First-principles data

[SevenNet-l3i5 (machine-learned potential)] Cu2PdPt (space group C2/m, no. 12): incompressibility = 178 GPa
[PET-MAD-S 1.6 (machine-learned potential)] ILiNiO6 (space group P312, no. 149): incompressibility = 74 GPa